Simulation summary

crystal  space group  case  functional  remark  result
NiSi₂  Fm-3m  -  r2SCAN  not checked against measurements; which defect holds an off-stoichiometry is unsure  E_f(Schottky) per formula unit, defects at infinite separation 1.82 eV; E_f of an antisite pair at infinite separation 2.07 eV; Ni Frenkel pair formation energy for well-separated defects 3.50 eV; Si Frenkel pair formation energy for well-separated defects 4.75 eV
ZnO (P63mc) with Ge on 2.08% of the Zn sites (8.8×10²⁰ cm⁻³)  -  periodic array of neutral dopants, at the undoped r2SCAN lattice, no spin-orbit coupling  LAK on r2SCAN geometries  not checked against measurements  Fermi level relative to the conduction band minimum in the rigid-band model of the undoped host with the same number of electrons 1.437 eV; rigid-band density of states at the Fermi level of the undoped host at the same electron concentration 2.6e+21 per eV per cm³
clean amorphous Al₂O₃ surface  -  reaction Al* + TiF4(g) → [1 Ti in Al's place, with 1 F adsorbed]* + AlF3(g) at a top Al atom (originally bonded to 3 O), surface area of 1.11 nm² per cell  HSE06-D3(BJ)//r2SCAN+rVV10  not checked against measurements; one patch of a glass that a learned potential made  reaction energy ΔE of the surface conversion -0.70 eV
amorphous InGaZnO4 (cooled at 270 K/ps)  -  Ga atom (bonded to 4 O at 1.83 to 1.92 Å), defect-free, quenched sample 1  r2SCAN with semicore states  such values missed their lab check; a learned potential made the glass  ⁷¹Ga C_Q 11.9 MHz
dissociative electron attachment to gas-phase SnCl₂(C₂H₄) producing SnCl₂⁻ and C₂H₄  -  -  r2SCAN-D4//ωB97X-D3(BJ)  not checked against measurements  thermochemical onset at 0 K -1.29 eV
(100) silicon with a 2×1 dimer reconstruction and every dimer atom singly Cl-terminated  -  etch step (*Si)2(*SiCl)SiCl → the surface without it + SiCl2(g) (SiCl2 leaving, with its neighbour's Cl; biaxially strained by -2%), simulation cell of 1.14 nm²  r2SCAN+rVV10  this method missed its lab check on desorption; for the first to leave a perfect terrace  energy change on reaction to the separated products 5.19 eV
a-InGaO (In:Ga = 1:5)  -  O vacancy holding one H (charge 0; as H on metal; the missing O was bonded to 3 Ga; nearest metals Ga at 1.8 Å, Ga at 2.0 Å, Ga at 2.7 Å, Ga at 3.1 Å and Ga at 3.4 Å)  LAK on r2SCAN geometries  not checked against measurements; a learned potential made the glass; this form is never the stable one in HSE06  RMS field spread σB of the whole In, Ga and H EPR hyperfine pattern about its center of gravity 119.6 mT; standard deviation of the complete electron paramagnetic resonance line shape from hyperfine coupling to all indium, gallium and hydrogen nuclei but the single largest contributor 17.2 mT; unpaired-spin participation ratio relative to the cell size (about 180 atoms) 0.026
Al_Si defect 2.3 Å beneath the Mo/Si-terminated tetragonal MoSi₂(110) surface  -  -  r2SCAN+rVV10 on rescaled rev-vdW-DF2 geometries  the same calculation in rev-vdW-DF2 missed its lab check on pure metals  substitutional formation energy E_form (Al supplied by solid aluminum, Si removed to solid silicon) 0.21 eV; segregation energy E_seg with respect to the same type of site at a depth of 4.5 Å (negative if this site is favoured) 0.06 eV